* HfMgO7Si2 [C2, No. 5], under biaxial strain of +2.4% in the (010) plane: r²SCAN+D3(BJ)-ATM electron band mass 0.60 m0
* AuSn2 [Fm-3m], on the lattice of PtSn2: rev-vdW-DF2 DOS within ~0.2 eV of EF 0.498 states/eV per atom, average vF 9.969 10⁵ m/s
* ordered Ta0.5Nb0.5C [P-6m2, No. 187], under biaxial strain of +2.4% in the (10-10) plane: DFT (PBE) DOS within ~0.2 eV of EF 0.212 states/eV per atom, energy relative to the unstrained structure 24.79 meV/atom, direction-averaged in-plane stress σip (positive for tension) 14.45 GPa
* Hf3NbO8 [Pm-3m, No. 221]: DFT (PBE) (remark: doubtful) DOS within ~0.4 eV of EF 0.330 states/eV per atom
* rock-salt RbF [Fm-3m], -3% biaxial strain in the (110) plane, other dimensions held: GLLB-SC electron band mass 0.52 m0
* Ga2InSb3 [P3m1, No. 156]: PET-MAD-S 1.6+D3(BJ) (machine-learned potential) min. optical phonon freq. at Γ (imag. as negative) 24.92 1/cm
* Cl6GeHg, nanosheet: PBE+SOC (remark: doubtful: it includes the strain energy of another functional's geometry) E_f -0.8 eV atom⁻¹
* GeO6Pb2Zr [Amm2, No. 38]: hybrid DFT (HSE06) calculated Eg^dir 3.634 eV
* Mn2Ir3Ni3 [P4mm]: PET-OMat-S (machine-learned potential) volume 13 Å³ per atom
* W2Mo5N7 [P-6m2], +2% biaxial strain in the (0001) plane: DFT (r2SCAN) DOS within ~0.4 eV of EF 0.577 states/eV per atom, direction-averaged in-plane stress σip (positive for tension) 13.22 GPa
* Ga2InN3 [R3], +1.6% uniaxial strain along [0001]: DFT (PBEsol) volume 13 Å³ per atom
* B20 RuSi: PET-MAD-S 1.6 (machine-learned potential) polycrystalline longitudinal sound velocity 5.605 km/s, vt (polycrystal) 2.926 km/s, ΘD (elastic) 413.3 K
* ordered Cd0.75Zn0.25Te [Cm, No. 8], under biaxial strain of -3% in the (001) plane: HSE06@PBE calculated Eg^dir 1.437 eV
* D019 Ti3Sn [P63/mmc]: DFT (PBE) volume 18 Å³ per atom
* BaO4Se [F-43m, No. 216]: DFT (PBEsol) calculated band-gap energy 3.4 eV
* Cu: DFT (PBE) incompressibility 141 GPa; vs experiment: bulk modulus 131 GPa (approximate)